First-principles data

According to HISS, cobalt incorporated on the tin sublattice in rutile SnO2 (P42/mnm) (net spin 1 μB at charge 0 and 2 μB at charge -1, in a metastable form at charge -1) (remark: a lower electronic state was found; such values missed their lab check) has an emission FWHM at 0 K for electron capture in charge state 0 of 0.60 eV and a full width at half maximum of the emission band at 0 K for hole capture at charge -1 of 0.50 eV.
According to RPBE//rev-vdW-DF2, CH3N(CH2)NH(a) → CH3N(CH)NH(a) + H(a) on the Pt(111) facet has an activation energy from the adsorbed reactant of 0.28 eV.
According to PBEsol on r2SCAN geometries, migration of the iron interstitial in TiSi (Pnma) (axes b < c < a) (remark: not checked against measurements) has an activation energy for migration in the [010] direction of 1.56 eV, a 3D migration barrier of 2.08 eV and a transition-state solution energy of Fe, highest saddle, vs. elemental bulk Fe of 3.51 eV.
At the r2SCAN-D4//ωB97X-D3(BJ) level, the encounter complex for gas-phase conversion of InH2F and BH3 into InH3 and BH2F by ligand exchange (singlet) (remark: not checked against measurements) shows an enthalpy at 298 K with respect to the infinitely separated reactants of -126.0 kJ/mol.